Calculated properties

Task: estimate the DFT-r2SCAN result for wurtzite-structure Al0.75Sc0.25N containing 2.08 at.% magnesium and 2.08 at.% hafnium relative to total cations (zero external stress, single Al34Sc12HfMgN48 SQS cell, concerted ferroelectric switching via layered hexagonal geometry) (remark: the same calculation in r2SCAN+rVV10 missed its lab check; real films switch at far lower fields).
Answer: theoretical intrinsic coercivity from the steepest slope of the polarization-reversal path, forward 17.3 MV/cm and theoretical intrinsic coercivity from the steepest slope of the polarization-reversal path, backward 16.2 MV/cm

Q: What does DFT-PBEsol give for wz-ZnO with a cation-site Be concentration of 25% (uniform switching path through layered-hexagonal, (0001) film, ε_biax = +2%, one quasirandom Zn36Be12O48 cell) (remark: the same calculation in r2SCAN+rVV10 missed its lab check; real films switch at far lower fields)?
A: The theoretical intrinsic coercivity from the steepest slope of the polarization-reversal path, forward is 24.9 MV/cm and the theoretical intrinsic coercivity from the steepest slope of the polarization-reversal path, backward is 26.3 MV/cm.

Q: What does DFT-PBEsol give for Hf0.5Zr0.5O2 (polar orthorhombic, No. 29) doped with Ba and Ta on 3.12% and 6.25% of the cation sites respectively (all stresses relaxed to zero, one SQS model Zr15Hf14Ta2BaO64, homogeneous (not domain-wall) switching with polar and spacer layers swapped) (remark: the same calculation in r2SCAN+rVV10 missed its lab check; real films switch at far lower fields)?
A: The theoretical intrinsic coercivity from the steepest slope of the polarization-reversal path, forward is 12.2 MV/cm and the theoretical intrinsic coercivity from the steepest slope of the polarization-reversal path, backward is 11.9 MV/cm.

Q: What does DFT-r2SCAN give for polar Pca2₁ HfO2 containing Gd on 6.25% of cation sites together with compensating O-site vacancies on 1.56% of O sites (biaxially strained (-3%) (111) film, single Hf30Gd2O63 SQS, coherent polarization reversal through the tetragonal structure) (remark: the same calculation in r2SCAN+rVV10 missed its lab check; real films switch at far lower fields)?
A: The theoretical intrinsic coercivity from the steepest slope of the polarization-reversal path, forward is 8.6 MV/cm and the theoretical intrinsic coercivity from the steepest slope of the polarization-reversal path, backward is 6.5 MV/cm.

Task: estimate the r2SCAN+rVV10 result for polar Pca2₁ HfO2 containing Y on 12.5% of cation sites together with compensating O-site vacancies on 3.12% of O sites (uniform cation-plane-crossing switching path through Pbcm (oxygen crosses), (001) film, ε_biax = +2%, one quasirandom Hf28Y4O62 cell) (remark: this method missed its lab check; real films switch at far lower fields).
Answer: theoretical intrinsic coercivity from the steepest slope of the polarization-reversal path, forward 17.9 MV/cm and theoretical intrinsic coercivity from the steepest slope of the polarization-reversal path, backward 28.1 MV/cm

Task: estimate the r2SCAN+rVV10 result for polar orthorhombic (Pca21) ZrO2 with La on 9.38% of the cation sites and V on 9.38% of the cation sites (stress-free, one quasi-random Zr26La3V3O64 cell, uniform polarization reversal with oxygen crossing the cation planes, through Pbcm) (remark: this method missed its lab check; the polar phase is strongly distorted; real films switch at far lower fields).
Answer: theoretical intrinsic coercivity from the steepest slope of the polarization-reversal path, forward 20.2 MV/cm and theoretical intrinsic coercivity from the steepest slope of the polarization-reversal path, backward 13.1 MV/cm

Task: estimate the DFT (LDA) result for polar Pca2₁ HfO2 containing Sr on 6.25% of cation sites together with compensating O-site vacancies on 3.12% of O sites (uniform switching with polar-spacer interchange, (001) film, ε_biax = -2%, one quasirandom Hf30Sr2O62 cell) (remark: the same calculation in r2SCAN+rVV10 missed its lab check; real films switch at far lower fields).
Answer: theoretical intrinsic coercivity from the steepest slope of the polarization-reversal path, forward 9.9 MV/cm and theoretical intrinsic coercivity from the steepest slope of the polarization-reversal path, backward 2.4 MV/cm

Q: What does DFT-PBEsol give for wurtzite-structure GaN containing 16.7 at.% zinc and 16.7 at.% titanium relative to total cations (uniform switching path through layered-hexagonal, (0001) film, ε_biax = -2%, one quasirandom Ga32Zn8Ti8N48 cell) (remark: the same calculation in r2SCAN+rVV10 missed its lab check; real films switch at far lower fields)?
A: The theoretical intrinsic coercivity from the steepest slope of the polarization-reversal path, forward is 38.9 MV/cm and the theoretical intrinsic coercivity from the steepest slope of the polarization-reversal path, backward is 38.4 MV/cm.